Calculated properties

amorphous In-Zn oxide (In:Zn = 2:1), Zn atom (with a share of the trapped electrons; neighbours O at 1.96, 1.98 and 2.07 Å; nearest metal In at 2.62 Å; 3.88 Å from the defect) at interstitial H (charge -1; as a hydroxyl; nearest metals Zn at 2.5 Å, In at 2.6 Å, In at 2.6 Å, Zn at 2.7 Å and In at 2.9 Å) / HSE06 ΔSCF on r2SCAN geometries (remark: not checked against measurements; a learned potential made the glass; it may ionize in a larger cell; metals trap two of the electrons, and in HSE06 such forms are almost never as stable as charge +1; includes a lasting rearrangement of the glass; without the cell's charged background, about 0.2 eV higher per unit of positive charge) / Zn 2p core-level shift (CLS) from the mean Zn binding energy in the pristine film -0.24 eV
amorphous 1:1:2 indium-gallium-zinc oxide, Zn atom (neighbours O at 1.97, 1.99 and 2.01 Å; H at 1.70 Å; nearest metal Zn at 2.60 Å; 1.7 Å from the defect) at an O vacancy with one H 4.8 Å away (charge -1; as H on metal; the missing O was bonded to 1 In and 2 Zn; the metals nearest to the vacant site are In at 1.4 Å, Zn at 2.0 Å, Zn at 2.5 Å, Zn at 3.1 Å and Zn at 3.3 Å) / LAK ΔSCF on r2SCAN geometries (remark: not checked against measurements; a learned potential made the glass; metals trap two of the electrons, and in HSE06 such forms are almost never as stable as charge +1; without the cell's charged background, about 0.2 eV higher per unit of positive charge) / Zn 2p core-level shift (CLS) from the mean Zn binding energy in the pristine film -0.04 eV
amorphous 1:3:6 indium-gallium-zinc oxide, Zn atom (neighbours O at 1.86, 1.95 and 2.05 Å; H at 1.67 Å; nearest metal Zn at 2.72 Å; 1.67 Å from the defect) at interstitial H (charge -1; as H on metal; nearest metals Zn at 1.7 Å, Ga at 1.9 Å, Zn at 2.1 Å, Ga at 2.4 Å and Zn at 2.9 Å) / r2SCAN ΔSCF (remark: not checked against measurements; a learned potential made the glass; usually not the lowest form at this charge; without the cell's charged background, about 0.2 eV higher per unit of positive charge) / Zn 2p core-level shift (CLS) from the mean Zn binding energy in the pristine film -0.11 eV
amorphous InGaZnO4 of low density (5.24 g/cm³), nearest metal to an H on metal at an O vacancy holding two H (charge 0) / r2SCAN ΔSCF (remark: not checked against measurements; a learned potential made the glass; most sites include a lasting rearrangement of the glass) / Zn 2p XPS binding-energy shift from the element's average in the defect-free film (mean over 6 Zn-occupied sites) 0.05 eV / lowest Zn 2p binding energy shift among 6 Zn sites with respect to the Zn average in the defect-free film -0.29 eV / Zn 2p core-level binding energy shift relative to the Zn average in the defect-free film (maximum over 6 sites where the atom is Zn) 0.67 eV / site-to-site variation (1σ) in the Zn 2p core-level shift across the 6 sites where the atom in question is Zn 0.33 eV
amorphous gallium-zinc oxide (1:2 Ga:Zn), Zn atom (neighbours O at 1.87, 1.98, 1.99 and 2.22 Å; nearest metal Zn at 2.72 Å; 3.55 Å from the defect) at interstitial H (charge +1; as a hydroxyl; nearest metals Zn at 2.4 Å, Zn at 2.5 Å, Zn at 2.6 Å, Zn at 3.2 Å and Zn at 3.2 Å) / LAK ΔSCF on r2SCAN geometries (remark: not checked against measurements; a learned potential made the glass; without the cell's charged background, about 0.2 eV higher per unit of positive charge) / Zn 2p core-level shift (CLS) from the mean Zn binding energy in the pristine film 0.61 eV
amorphous gallium-zinc oxide (1:5 Ga:Zn), Zn atom (with a share of the trapped electrons; neighbours O at 1.97, 2.02 and 2.02 Å; nearest metal Zn at 2.32 Å; 2.17 Å from the defect) at an O vacancy holding one H (charge -1; as H on metal; the missing O was bonded to 5 Zn; nearest metals Zn at 2.0 Å, Zn at 2.0 Å, Zn at 2.2 Å, Zn at 2.4 Å and Zn at 2.5 Å) / LAK ΔSCF on r2SCAN geometries (remark: not checked against measurements; a learned potential made the glass; it may ionize in a larger cell; metals trap two of the electrons, and in HSE06 such forms are almost never as stable as charge +1; without the cell's charged background, about 0.2 eV higher per unit of positive charge) / Zn 2p core-level shift (CLS) from the mean Zn binding energy in the pristine film -0.72 eV
amorphous indium-zinc oxide (1:2 In:Zn), Zn atom (with a share of the trapped electrons; neighbours O at 1.96, 2.01 and 2.04 Å; nearest metal In at 2.61 Å; 1.57 Å from the defect) at an O vacancy (charge 0; the missing O was bonded to 1 In and 3 Zn; nearest metals Zn at 1.6 Å, In at 1.6 Å, Zn at 2.2 Å, Zn at 2.8 Å and In at 3.3 Å) / LAK ΔSCF on r2SCAN geometries (remark: not checked against measurements; a learned potential made the glass; it may ionize in a larger cell) / Zn 2p core-level shift (CLS) from the mean Zn binding energy in the pristine film -0.20 eV
a-SiO2/a-InGaZnO4 stack (model 2), Zn atom (bonded to 4 O at 1.97 to 2.18 Å; 4.5 Å from the defect's centre; 0.9 Å into the amorphous InGaZnO4 from the interface) at an O vacancy with 2 N in place of 2 O beside it (charge +6; 4.0 Å into the amorphous InGaZnO4 from the interface) in a stack / HSE06 ΔSCF (remark: atoms' shifts narrowly missed their lab check; one small model of the interface; includes a wider rearrangement of the stack; an unsure alignment; atoms move off their sites; the defect has rebonded away from its first site) / ΔBE(Zn 2p) vs. the interior mean of defect-free amorphous InGaZnO4 2.16 eV
amorphous gallium-zinc oxide (2:1 Ga:Zn), Zn atom (neighbours O at 1.89, 1.91 and 1.92 Å; nearest metal Zn at 3.05 Å; 2.2 Å from the defect) at an O vacancy (charge +2; the missing O was bonded to 2 Ga and 1 Zn; nearest metals Zn at 2.2 Å, Ga at 2.7 Å, Ga at 3.3 Å, Ga at 3.5 Å and Zn at 3.5 Å) / r2SCAN ΔSCF (remark: not checked against measurements; a learned potential made the glass; without the cell's charged background, about 0.2 eV higher per unit of positive charge) / Zn 2p core-level shift (CLS) from the mean Zn binding energy in the pristine film 0.25 eV
amorphous 3:2:1 indium-gallium-zinc oxide, Zn atom (neighbours O at 2.00, 2.05, 2.06 and 2.07 Å; H at 1.71 Å; nearest metal In at 3.08 Å; 1.71 Å from the defect) at an O vacancy with one H 2.9 Å away (charge -1; as H on metal; the missing O was bonded to 1 In, 1 Ga and 2 Zn; the metals nearest to the vacant site are Ga at 1.7 Å, In at 1.9 Å, Zn at 2.2 Å, Zn at 2.3 Å and In at 3.6 Å) / r2SCAN ΔSCF (remark: not checked against measurements; a learned potential made the glass; it may ionize in a larger cell; metals trap two of the electrons, and in HSE06 such forms are almost never as stable as charge +1; without the cell's charged background, about 0.2 eV higher per unit of positive charge) / Zn 2p core-level shift (CLS) from the mean Zn binding energy in the pristine film -0.39 eV
amorphous 5:1:6 indium-gallium-zinc oxide, Zn atom (neighbours O at 1.93, 1.94, 1.96 and 1.98 Å; nearest metal Zn at 2.81 Å), melt-quench model no. 7, without defects / r2SCAN ΔSCF (remark: not checked against measurements; a learned potential made the glass) / Zn 2p core-level shift (CLS) from the mean Zn binding energy in the pristine film -0.09 eV
amorphous In-Zn oxide (In:Zn = 1:5), Zn atom (with a share of the trapped electrons; neighbours O at 1.93, 2.00 and 2.05 Å; nearest metal Zn at 2.59 Å; 1.72 Å from the defect) at an O vacancy (charge 0; the missing O was bonded to 1 In and 3 Zn; nearest metals Zn at 1.7 Å, Zn at 1.7 Å, Zn at 1.7 Å, In at 2.5 Å and In at 3.4 Å) / r2SCAN ΔSCF (remark: not checked against measurements; a learned potential made the glass) / Zn 2p core-level shift (CLS) from the mean Zn binding energy in the pristine film 0.02 eV
amorphous Al2O3 film on amorphous InGa3Zn2O8, Zn atom (bonded to 4 O at 1.89 to 2.10 Å; 1.3 Å from the defect's centre; 2.1 Å into the amorphous InGa3Zn2O8 from the interface) at a Ga vacancy with added H (charge -2; 1.6 Å into the amorphous InGa3Zn2O8 from the interface) in a stack / HSE06 ΔSCF (remark: atoms' shifts narrowly missed their lab check; one small model of the interface; includes a wider rearrangement of the stack; atoms move off their sites) / ΔBE(Zn 2p) vs. the interior mean of defect-free amorphous InGa3Zn2O8 -0.87 eV
bixbyite In2O3 (Ia-3, #206), Zn–Si defect pair (Zn_In–Si_In), charge 0, on the In site with 6 O at 2.13 to 2.23 Å, atom: Zn with 5 O at 2.02 to 2.19 Å, part of the defect / HSE06 ΔSCF on r2SCAN geometries (remark: such values missed their lab check, which had only other elements) / Zn 2p core-level binding energy shift relative to substitutional Zn on the In site in charge state -1 0.66 eV
amorphous 1:1:4 indium-gallium-zinc oxide, Zn atom (with a share of the trapped electrons; neighbours O at 1.95, 2.00 and 2.15 Å; nearest metal In at 2.72 Å; 1.75 Å from the defect) at an O vacancy (charge 0; the missing O was bonded to 2 In and 2 Zn; nearest metals In at 1.5 Å, Zn at 1.8 Å, Zn at 2.2 Å, Ga at 3.0 Å and In at 3.1 Å) / HSE06 ΔSCF on r2SCAN geometries (remark: not checked against measurements; a learned potential made the glass) / Zn 2p core-level shift (CLS) from the mean Zn binding energy in the pristine film 0.24 eV
amorphous 1:4:1 indium-gallium-zinc oxide, Zn atom (neighbours O at 1.92, 2.00, 2.05 and 2.07 Å; nearest metal Ga at 2.95 Å; 2.9 Å from the defect) at interstitial H (charge +1; as a hydroxyl; nearest metals Zn at 2.5 Å, Ga at 2.6 Å, In at 2.6 Å, Ga at 2.8 Å and Ga at 2.8 Å) / HSE06 ΔSCF on r2SCAN geometries (remark: not checked against measurements; a learned potential made the glass; includes a lasting rearrangement of the glass; without the cell's charged background, about 0.2 eV higher per unit of positive charge) / Zn 2p core-level shift (CLS) from the mean Zn binding energy in the pristine film 0.58 eV
amorphous gallium-zinc oxide (1:1 Ga:Zn), Zn atom (neighbours O at 1.91, 1.92, 2.11 and 2.11 Å; nearest metal Ga at 2.77 Å), melt-quench model no. 4, without defects / HSE06 ΔSCF on r2SCAN geometries (remark: not checked against measurements; a learned potential made the glass) / Zn 2p core-level shift (CLS) from the mean Zn binding energy in the pristine film 1.11 eV
amorphous 4:1:1 indium-gallium-zinc oxide, Zn atom (neighbours O at 1.91, 1.97 and 1.99 Å; H at 1.73 Å; nearest metal In at 2.95 Å; 1.73 Å from the defect) at interstitial H (charge -1; as H on metal; nearest metals Zn at 1.7 Å, In at 1.9 Å, In at 3.1 Å, Zn at 3.2 Å and In at 3.2 Å) / LAK ΔSCF on r2SCAN geometries (remark: not checked against measurements; a learned potential made the glass; usually not the lowest form at this charge; without the cell's charged background, about 0.2 eV higher per unit of positive charge) / Zn 2p core-level shift (CLS) from the mean Zn binding energy in the pristine film -0.32 eV
amorphous indium-zinc oxide (1:3 In:Zn), random atom, no defects introduced / r2SCAN ΔSCF (remark: not checked against measurements; a learned potential made the glass) / site-averaged Zn 2p CLS in 4-fold oxygen coordination (10 sites, site BE minus mean Zn BE in the defect-free film) -0.04 eV / site-averaged Zn 2p CLS in 5-fold oxygen coordination (4 sites, site BE minus mean Zn BE in the defect-free film) 0.01 eV
amorphous 2:3:1 indium-gallium-zinc oxide, Zn atom (neighbours O at 1.94, 1.99, 2.02 and 2.08 Å; nearest metal Ga at 3.08 Å; 3.8 Å from the defect) at an O vacancy (charge +2; the missing O was bonded to 1 In, 2 Ga and 1 Zn; nearest metals In at 2.0 Å, Ga at 2.0 Å, Zn at 2.2 Å, Ga at 2.4 Å and Ga at 3.4 Å) / LAK ΔSCF on r2SCAN geometries (remark: not checked against measurements; a learned potential made the glass; includes a lasting rearrangement of the glass; without the cell's charged background, about 0.2 eV higher per unit of positive charge) / Zn 2p core-level shift (CLS) from the mean Zn binding energy in the pristine film 0.16 eV
amorphous 2:1:3 indium-gallium-zinc oxide, Zn atom (neighbours O at 1.97, 1.97, 1.98 and 2.11 Å; nearest metal Ga at 2.95 Å), melt-quench model no. 3, without defects / LAK ΔSCF on r2SCAN geometries (remark: not checked against measurements; a learned potential made the glass) / Zn 2p core-level shift (CLS) from the mean Zn binding energy in the pristine film -0.03 eV
amorphous HfO2 on amorphous InGaZn4O7, Zn atom (bonded to 3 O at 1.94 to 2.10 Å and 1 Zn at 2.61 Å; 1.7 Å from the defect's centre; 2.6 Å into the amorphous InGaZn4O7 from the interface) at an O vacancy (charge 0; 2.7 Å into the amorphous InGaZn4O7 from the interface) in a stack / r2SCAN ΔSCF on HSE06 geometries (remark: atoms' shifts narrowly missed their lab check; one small model of the interface) / ΔBE(Zn 2p) vs. the interior mean of defect-free amorphous InGaZn4O7 -0.07 eV
wurtzite GaN, Zn–As defect pair (Zn_Ga–As_N), charge -1, atom: Zn with 3 N at 2.00 Å and 1 As at 2.26 Å, part of the defect / HSE06 ΔSCF on r2SCAN geometries (remark: such values missed their lab check, which had only other elements) / Zn 2p core-level binding energy shift relative to substitutional Zn on the Ga site in charge state -1 0.16 eV
amorphous indium-zinc oxide (1:1 In:Zn), metal with a share of the trapped electrons at interstitial H (charge -1; with two electrons trapped on metals) / LAK ΔSCF on r2SCAN geometries (remark: not checked against measurements; a learned potential made the glass; without the cell's charged background, about 0.2 eV higher per unit of positive charge; most sites may ionize in a larger cell; most sites include a lasting rearrangement of the glass; most sites are probably less stable than at charge +1) / Zn 2p XPS binding-energy shift from the element's average in the defect-free film (mean over 13 Zn-occupied sites) -0.13 eV / lowest Zn 2p binding energy shift among 13 Zn sites with respect to the Zn average in the defect-free film -0.47 eV / Zn 2p core-level binding energy shift relative to the Zn average in the defect-free film (maximum over 13 sites where the atom is Zn) 0.35 eV
amorphous gallium-zinc oxide (5:1 Ga:Zn), Zn atom (neighbours O at 1.89, 1.95, 2.03 and 2.08 Å; nearest metal Ga at 2.99 Å; 3.84 Å from the defect) at interstitial H (charge +1; as a hydroxyl; nearest metals Ga at 2.3 Å, Zn at 2.3 Å, Ga at 2.7 Å, Ga at 3.0 Å and Ga at 3.6 Å) / LAK ΔSCF on r2SCAN geometries (remark: not checked against measurements; a learned potential made the glass; without the cell's charged background, about 0.2 eV higher per unit of positive charge) / Zn 2p core-level shift (CLS) from the mean Zn binding energy in the pristine film -0.05 eV
amorphous In-Ga-Zn oxide (In:Ga:Zn = 1:2:1), Zn atom (neighbours O at 1.98, 2.01, 2.06, 2.08 and 2.16 Å; nearest metal Zn at 2.99 Å), defect-free, quenched sample 5 / LAK ΔSCF on r2SCAN geometries (remark: not checked against measurements; a learned potential made the glass) / Zn 2p core-level shift (CLS) from the mean Zn binding energy in the pristine film -0.45 eV
wurtzite AlN, Zn–Ga defect pair (Zn_Al–Ga_Al), charge -1, atom: Zn with 4 N at 2.01 to 2.03 Å, part of the defect / PBEsol ΔSCF on r2SCAN geometries (remark: such values missed their lab check, which had only other elements) / Zn 2p core-level binding energy shift relative to substitutional Zn on the Al site in charge state -1 -0.01 eV
amorphous 5:1:3 indium-gallium-zinc oxide, Zn atom (neighbours O at 1.90, 2.00 and 2.05 Å; H at 1.62 Å; nearest metal In at 2.75 Å; 1.62 Å from the defect) at an O vacancy holding one H (charge -1; as H on metal; the missing O was bonded to 3 In and 1 Zn; nearest metals In at 2.0 Å, In at 2.0 Å, Zn at 2.3 Å, In at 2.5 Å and In at 3.7 Å) / r2SCAN ΔSCF (remark: not checked against measurements; a learned potential made the glass; it may ionize in a larger cell; metals trap two of the electrons, and in HSE06 such forms are almost never as stable as charge +1; without the cell's charged background, about 0.2 eV higher per unit of positive charge) / Zn 2p core-level shift (CLS) from the mean Zn binding energy in the pristine film -0.50 eV